DFT results

With r2SCAN molecular dynamics, we obtain for one impact of a neutral 75 eV Ar atom on Si(100)-(2×1) surface with all dimers doubly occupied by Br (one per dimer atom) (incident along the normal, aimed at a point 0.1 Å from the highest atom, which is Br, on a line that passes 0.10 Å from Br 2.1 Å above the top and 0.70 Å from Si at the top, slab at 0 K, depths below the host's highest atom, negative above it) (remark: one trajectory, not a mean) a kinetic energy of the projectile (at 25 fs) of 10.97 eV, a kinetic energy of the projectile (at 33.2 fs) of 11.54 eV and a kinetic energy of the projectile (at 42.1 fs) of 11.54 eV.
With r2SCAN molecular dynamics, we obtain for one impact of a neutral 35 eV Ar atom on clean β-Si3N4 (0001) surface after reconstruction (incident along the normal, on a line that passes 1.78 Å from N 0.8 Å below the top and 0.46 Å from Si 1.9 Å below the top, slab at 0 K, depths below the host's highest atom, negative above it) (remark: one trajectory, not a mean) a kinetic energy of the projectile (at 1 fs) of 35.03 eV, a kinetic energy of the projectile (at 6 fs) of 34.89 eV, a kinetic energy of the projectile (at 11 fs) of 33.93 eV, a kinetic energy of the projectile (at 16.2 fs) of 30.35 eV, a kinetic energy of the projectile (at 21.9 fs) of 18.39 eV and a kinetic energy of the projectile (at 24.9 fs) of 9.05 eV.
With r2SCAN molecular dynamics, we obtain for one impact of a neutral 25 eV Ar atom on hydroxylated monoclinic HfO2(-111), with 2.3 terminal OH and 2.3 bridging OH per nm², after adding 6.1 HF per nm² (incident along the normal, aimed at a point 0.1 Å from the highest Hf atom, on a line that passes 1.56 Å from H 0.9 Å above the top and 1.62 Å from H 0.8 Å above the top, slab at 0 K, depths below the host's highest atom, negative above it) (remark: the total energy wasn't well conserved; one trajectory, not a mean) a kinetic energy of the projectile (at 42.8 fs) of 3.80 eV, a kinetic energy of the projectile (at 58.7 fs) of 2.42 eV, a kinetic energy of the projectile (at 96.1 fs) of 2.09 eV, a kinetic energy of the projectile (at 160.9 fs) of 0.97 eV, a kinetic energy of the projectile (at 282.1 fs) of 0.13 eV and a kinetic energy of the projectile (at 362.7 fs) of 0.12 eV.
With r2SCAN molecular dynamics, we obtain for one impact of a neutral 25 eV Ar atom on a-SiO2 with 2.1 OSi(CH3)3 and 2.1 OH per nm² (incident along the normal, on a line that passes 1.65 Å from H 1.5 Å above the top and 0.92 Å from O 1.2 Å below the top, slab at 0 K, depths below the host's highest atom, negative above it) (remark: the total energy wasn't well conserved; one trajectory, not a mean; a learned potential made the glass) a kinetic energy of the projectile (at 37.4 fs) of 17.49 eV, a kinetic energy of the projectile (at 40 fs) of 14.88 eV, a kinetic energy of the projectile (at 77 fs) of 5.50 eV, a kinetic energy of the projectile (at 136.3 fs) of 2.45 eV, a kinetic energy of the projectile (at 225 fs) of 1.14 eV and a kinetic energy of the projectile (at 330.9 fs) of 0.79 eV.